Task: estimate the GGA-PBEsol result for the zirconium titanium nitride ZrTi<sub>2</sub>N<sub>3</sub> (P2/m).
Answer: DOS near E<sub>F</sub> (about ±0.4 eV) 0.403 states/eV per atom

Q: What does MACE-MPA-0 (machine-learned potential) give for an Al dopant on a Zn site (AlZn) in Hg<sub>3</sub>Zn<sub>3</sub>Se<sub>3</sub>Te<sub>2</sub>S (P31m) (on 1 of 9 sublattice sites)?
A: The energy of substitution is -0.06 eV.

Task: estimate the PBE+D3(BJ) result for a neutral interstitial H atom (H<sub>i</sub>) in ordered Hf<sub>0.5</sub>Ti<sub>0.5</sub>Te<sub>2</sub> (P-3m1) (24 atoms per supercell).
Answer: DOS near E<sub>F</sub> (about ±0.4 eV) 0.411 states/eV per atom

Q: What does r2SCAN+rVV10 give for LaNi2As2 (P4/nmm)?
A: The DOS near E<sub>F</sub> (about ±0.2 eV) is 0.402 states/eV per atom.

Task: estimate the r²SCAN result for the (11-20) face of MgZr intermetallic (R-3m) (10.6 Å slab).
Answer: vacuum work function 3.40 eV

Task: estimate the r²SCAN result for a neutral Ge vacancy in W5Ge3 (P63/mcm) (32-atom cell).
Answer: DOS near E<sub>F</sub> (about ±0.4 eV) 0.607 states/eV per atom

Q: What does PET-MAD-S 1.6 (machine-learned potential) give for ordered HgSe<sub>0.5</sub>Te<sub>0.5</sub>(110) (Pmc2<sub>1</sub>) (11.6 Å slab)?
A: The surface formation energy is 0.16 J/m^2.

Task: estimate the GGA-PBEsol result for Ge<sub>3</sub>Si<sub>6</sub>C(010) (Cm) (3.8 Å slab).
Answer: surface formation energy 1.04 J/m^2

Q: What does MACE-MPA-0 (machine-learned potential) give for ordered AlP<sub>0.5</sub>As<sub>0.5</sub>(100) (Pmn2<sub>1</sub>) (9.9 Å slab)?
A: The surface formation energy is 0.74 J/m^2.

Task: estimate the LDA result for a thin film exposing the (010) face of tantalum oxide Ta<sub>2</sub>O<sub>5</sub> (thickness: approx. 13 Å).
Answer: calculated smallest valence-to-conduction band gap at the same k-point 1.893 eV

Task: estimate the MACE-MPA-0 (machine-learned potential) result for rock-salt AgCl(001) (16.8 Å slab).
Answer: surface formation energy 0.14 J/m^2

Task: estimate the PET-OMAD-S+D3(BJ) (machine-learned potential) result for a nanosheet of monoclinic GaTe (number of layers: 1).
Answer: cleavage energy 0.50 J/m^2

Q: What does GGA-PBEsol give for a neutral Ti vacancy (VTi) in ordered Zr<sub>0.5</sub>Ti<sub>0.5</sub>Si<sub>2</sub> (Amm2) (30 atoms per supercell)?
A: The DOS near E<sub>F</sub> (about ±0.4 eV) is 0.256 states/eV per atom.

Q: What does GGA-PBE give for La2Bi (I4/mmm)?
A: The cell parameter a is 4.718 Å and the length of lattice vector c is 18.57 Å.

Q: What does MEAM (force field) give for CoCu<sub>5</sub> intermetallic (P2/m)?
A: The frequency of the lowest Γ-point optical mode (negative values denote imaginary frequencies) is 101.5 cm-1.

Task: estimate the LDA result for monoclinic CoGe(100) (17.1 Å slab).
Answer: vacuum work function 4.33 eV